## MnGe [P6/mmm], (10-10) surface, 11.6 Å film
PBEsol results
E$_{vac}$ − E$_{F}$: 4.5 eV

## Ca$_{2}$In$_{2}$Bi$_{3}$ intermetallic [No. 12], (110) facet, slab thickness = 8.7 Å
EV93 results
average DOS within approximately ±0.2 eV of the Fermi level: 0.577 states/eV per atom

## Mn7CdO12 [Im-3], neutral O vacancy, 40-atom cell
r2SCAN results
average outward displacement of the defect's nearest neighbors: -0.035 Å
largest displacement magnitude among host-lattice atoms: 0.201 Å

## Ti$_{3}$Ru$_{2}$Cu intermetallic [No. 123], Pd replacing Cu, on 1 of 4 sublattice sites
PBEsol results
ΔE$_{sub}$: -0.9 eV

## gold bismuth antimonide Au$_{3}$Bi$_{5}$Sb [No. 157], (10$\bar{1}$0) facet, slab thickness = 17.6 Å
r2SCAN results
E$_{vac}$ − E$_{F}$: 4.1 eV

## strontium calcium nickel fluoride SrCaNi$_{4}$F$_{12}$ [No. 12]
BLYP results
remark: doubtful: it includes the strain energy of another functional's geometry
ΔE$_{mix}$ vs. P$\bar{3}$1m SrNi$_{2}$F$_{6}$ and P$\bar{3}$1m CaNi$_{2}$F$_{6}$: 4.855 meV/atom

## Ba2CaIn2Sb4 [C2/m], (010) surface, 10.2 Å film
rev-vdW-DF2 results
remark: doubtful
average DOS within approximately ±0.2 eV of the Fermi level: 0.380 states/eV per atom

## sodium strontium indium bromide NaSr$_{2}$InBr$_{6}$ [No. 146], neutral Sr vacancy (site 2 of 2), 30-atom supercell
WC results
theoretical largest energy gap near the Fermi level: 1.899 eV
theoretical HOMO-LUMO gap: 0.491 eV

## Y$_{4}$Sb$_{3}$Bi [No. 221], Te replacing Bi, on 1 of 4 sublattice sites
rev-vdW-DF2 results
theoretical HOMO-LUMO gap: 0.000 eV

## vanadium nickel telluride VNi$_{2}$Te$_{3}$ [No. 11]
SOGGA results
average DOS within approximately ±0.4 eV of the Fermi level: 0.651 states/eV per atom

## Ti$_{3}$Ta$_{2}$Ru$_{4}$Co intermetallic [No. 99], (110) facet, slab thickness = 8.6 Å
HSE06 results
E$_{vac}$ − E$_{F}$: 4.6 eV

## Y$_{2}$GeSb [No. 63]
r2SCAN results
theoretical bandgap energy: 0.0 eV